- Ti₃Nb₃C₄Si₂ [No. 156]: SevenNet-l3i5 (machine-learned potential) (remark: without LO-TO splitting) highest phonon wavenumber at q = 0 (without LO–TO splitting) 628 cm⁻¹
- GeBi₂Se₂Te₂, sheet, uniaxial ΔL/L0 = -2% along the in-plane direction orthogonal to a shortest lattice vector: GGA-PBE (remark: doubtful) electron affinity χ 4.38 eV
- Ga₅AlN₆ [No. 8], +0.8% (010) biaxial strain: GGA-PBEsol CBM effective mass 0.18 m₀
- Sc₂BiAlO₆ [No. 187]: SevenNet-l3i5+D3(BJ) (machine-learned potential) ΔEf -2.61 eV per atom
- GdYGe₂ [No. 38], +1% biaxial strain in (100), no Poisson relaxation: GGA-PBEsol total magnetic moment per atom 1.79 Bohr magnetons per atom
- Sc₄Co₇Ge₆ [No. 229], +1.6% uniaxial strain parallel to [111]: LDA average volume per atom 13.3 Å³/atom
- Sn4S5SeTe2 [Cm], +3% biaxial strain in the (010) plane: GGA-PBE strain energy Es 6.315 meV per atom, mean in-plane stress (negative in compression) 1.076 GPa
- NiSi₂ [No. 225], -1% (111) biaxial strain: GGA-PBE average DOS within approximately ±0.2 eV of the Fermi level 0.301 states/eV per atom, average electron speed at the Fermi level 6.660 10⁵ m/s, strain energy Es 1.994 meV per atom, mean in-plane stress (negative in compression) -2.548 GPa
- ordered SnZn₀.₅Cd₁.₅S₀.₅Se₂.₅ [No. 156]: RPBE average volume per atom 32.1 Å³/atom
- PbBeS₂ [No. 187]: rVV10 ΔEf -0.59 eV per atom
- Fe₃Sn [No. 225]: r2SCAN+rVV10 (remark: doubtful: it includes the strain energy of another functional's geometry) ΔEf 0.11 eV per atom
- ordered In₀.₇₅Al₀.₂₅Sb [No. 156]: PET-OMAD-S (machine-learned potential) isotropic shear modulus μ (Hill approximation) 20.88 GPa, E_VRH 53.93 GPa, C11 72.12 GPa, C12 32.02 GPa, C13 23.07 GPa, C33 87.34 GPa
- calcite-type VBO₃ [No. 167], ferromagnetically ordered: WC average DOS within approximately ±0.2 eV of the Fermi level 0.425 states/eV per atom, near-EF spin polarization 100 %, largest atomic spin magnetic moment 1.755 μB
- Ti₃Ag [No. 221], +1% (001) biaxial strain: PET-OMat-S (machine-learned potential) strain energy Es 0.965 meV per atom, mean in-plane stress (negative in compression) 0.882 GPa
- K2CuSbCl6 [Fm-3m]: SevenNet-l3i5 (machine-learned potential) average volume per atom 27.6 Å³/atom
- MnFePtCo₅ [No. 47], -3.6% uniaxial strain parallel to [001]: GGA-PBEsol largest atomic spin magnetic moment 2.495 μB, longitudinal stress in uniaxial tension (+) or compression (−) -12.05 GPa